sapphire (aluminium oxide), (C_O + Ga_Al) complex, charge 0, C1 symmetry, local vibrational mode: the only one | DFT-r2SCAN (remark: its lab check passed, but had no case like this; may lie within the host's longitudinal optical band) | harmonic wavenumber 912 cm-1 | harmonic wavenumber (¹³C in place of ¹²C at the defect's C) 886 cm-1
amorphous In-Ga-Zn oxide (In:Ga:Zn = 2:3:1), O atom (bonded to 2 In and 2 Zn; 3.19 Å from the defect) at an O vacancy holding one H (charge +1; as H on metal; the missing O was bonded to 1 In, 2 Ga and 1 Zn; nearest metals Ga at 1.8 Å, Zn at 2.2 Å, In at 2.4 Å, Ga at 3.1 Å and Zn at 3.5 Å) | DFT-r2SCAN (remark: not checked against measurements; a learned potential made the glass; includes a lasting rearrangement of the glass; without the cell's charged background, about 0.2 eV higher per unit of positive charge; with the core hole its sign may differ) | initial-state O 1s binding-energy shift (relative to its element's mean in the defect-free film) -0.24 eV | initial-state O 1s binding-energy shift (relative to the same atom without the defect) 0.04 eV
Hf2Si2O5N2 glass, reaction Si-O + HBr → Si-Br + H-O of one molecule with one Si-O bond, single representative site, bond length 1.59 Å, bond angle 129° at the leaving O, nearest neighbors 4 O for the attacked Si and 1 Si and 1 Hf for the leaving O | PBE0-D3(BJ) on r²SCAN+rVV10 geometries (remark: the same calculation in r2SCAN+rVV10 missed its lab check on reaction energies; a learned potential made the glass; other bonds change too; the search is unsure in glasses with a metal; the molecule splits at another bond first; the attacked bond doesn't fully break) | reaction energy (from the free gas and the empty glass, negative if favourable) 0.58 eV
TS3 for Ge–O cleavage by HF in the GeO2 cluster model Ge(OH)3-OGe(OH)3 in aqueous solution, 2 further explicit waters, etchant at 1 mol/L, associative path; at this point: Ge-O breaks | B3LYP-D4/C-PCM (remark: the vibrations don't confirm a saddle) | Ge-O distance (bond to the leaving group) 2.494 Å | magnitude of the imaginary frequency 9 cm-1